r2SCAN+rVV10 shifted to the HSE06 gap gives CdGdCsSe3 (Cmcm) an optical absorption edge at 1 μm⁻¹ (direct transitions only) of 3.25 eV, a calculated E_onset − E_g of 0.14 eV, an optical absorption edge at 10 μm⁻¹ (direct transitions only) of 3.45 eV, an α_dir(589 nm) of 0.00 per μm and a theoretical maximum power conversion efficiency of a 0.5 μm thick solar cell from direct absorption of 2.6 %.
r2SCAN+U predicts that WTi2O6 (C2/m) has a width of the fully spin-polarized energy window below the VBM of 2.22 eV and an absolute difference between majority- and minority-spin CBM energies of 0.45 eV.
r2SCAN+U shifted to the HSE06 gap gives CoSr2O2Cl2 (I4/mmm) an ordinary refractive index at 589 nm of 1.91 and a refractive index along the c axis at 589 nm of 1.87.
DFT-r2SCAN gives ThZn2 (P6/mmm) a width of the photon-energy range with hyperbolic dispersion of 0.00 eV and an interband ε_2 averaged over 800–2500 nm of 32.
DFT-r2SCAN gives Sn2PdBa (R-3m) a λ_dip (reflectance) of 500 nm and a R at the reflectance dip of 39 %.
DFT-r2SCAN gives RhNiLaSbP (P4/nmm) an orbital-resolved DOS at E_F for La 5d (eV⁻¹ per La atom) of 0.43, an orbital-resolved DOS at E_F for La 4f (eV⁻¹ per La atom) of 0.081, an orbital-resolved DOS at E_F for Ni 3d (eV⁻¹ per Ni atom) of 0.36, an orbital-resolved DOS at E_F for Rh 4d (eV⁻¹ per Rh atom) of 0.54, an orbital-resolved DOS at E_F for Sb 5s (eV⁻¹ per Sb atom) of 0.059 and an orbital-resolved DOS at E_F for Sb 5p (eV⁻¹ per Sb atom) of 0.21.
DFT-r2SCAN predicts that Co5VTi4 (P4/mmm) has a main component V_zz of the EFG tensor at V of -0.18 ×10²¹ V/m², an EFG asymmetry (V) of 0.00, a modulus of the vanadium nuclear quadrupole coupling e²Qq/h of 0.225 MHz and a highest-frequency V NQR line of 0.048 MHz.
DFT-r2SCAN gives PdIrF6 (P-31c) a hole effective mass in the ab plane of 9.7 mₑ and a c-axis hole effective mass of 7.2 mₑ.
DFT-r2SCAN predicts that Zr5Hf3N2 (Ibam) has a Bader partial charge averaged over Hf sites of 0.40 e, a Bader partial charge averaged over Zr sites of 0.57 e and a Bader partial charge averaged over N sites of -2.01 e.
When AgKSe (PbFCl type, P4/nmm) is measured, the density is 4.84 g/cm³ (X-ray density, X-ray diffraction). r2SCAN+rVV10 gives AgKSe (P63/mmc) an energy above the hull (EAH) of 0.0 meV per atom, an energy of cohesion of 3.07 eV atom⁻¹ and a density ρ of 4.73 g/cm³.
DFT-r2SCAN predicts that ZnLa4Si (F-43m) has an avg. Bader vol. (La) of 29.7 Å3, an avg. Bader vol. (Zn) of 30.6 Å3 and an avg. Bader vol. (Si) of 32.7 Å3.
r2SCAN+rVV10 predicts that RbLiOsCl6 (P312) has a binding energy per atom relative to free atoms (SOC included) of 3.41 eV atom⁻¹.